First-principles data

aminated m-HfO₂(001) carrying 3.8 μ2-NH₂ and 3.8 μ2-OH per nm², band of the antisymmetric N-H stretch of weakly hydrogen-bonded NH2 bonded to two Hf (one mode per cell) at the reacting site after the step N-H* + MoO2Cl2 → N-MoO2Cl* + HCl, slab model with a cell area of 1.1 nm²
functional: r²SCAN+rVV10
remark: the product may have lower forms
avg. bond length (stretching bonds): 1.016 angstrom
interatomic force constant along the bond axis, from the Cartesian Hessian: 40.1 eV/Å²
H···Cl hydrogen-bond length: 2.44 angstrom

NH₂ on unpassivated, bare Ru(101̄0), molecular adsorption, coverage 1.09 nm⁻²
functional: r²SCAN+rVV10
Bader charge on the adsorbate (net, positive for electron loss): -0.35 e
Φ(with adsorbate) − Φ(without adsorbate): -0.41 eV
modulus of the adsorbate's Hirshfeld-projected spin magnetic moment: 0.00 μ_B

N on O's site near the interface of amorphous Al2O3 on amorphous InGaZn4O7, 0.3 Å into the amorphous Al2O3 from interface 1, at a site bonded to 1 Al + 1 Ga + 2 Zn
functional: HSE06
remark: one site in one model; includes a wider rearrangement of the stack; not converged with the cell's size; an unsure charge correction; this method missed its lab check
effective electron correlation energy, U_eff, of the defect in charge state +4: 0.69 eV

AlN(101̄0) (clean surface), surface Al atom (bonded to 3 N, and to As of the adsorbate; 0.1 Å below the adsorbate-free surface's top heavy atom) beside intact adsorbed AsH3, surface coverage 1.08 nm⁻²
functional: PBEsol ΔSCF on r²SCAN+rVV10 geometries
remark: its lab check passed, but had no case like this; its calibration, in a metal, may not carry over; at best metastable, as a reacted form is lower
BE(Al 2p3/2) relative to E_vac of the surface prior to adsorption (single-line experimental calibration): 77.91 eV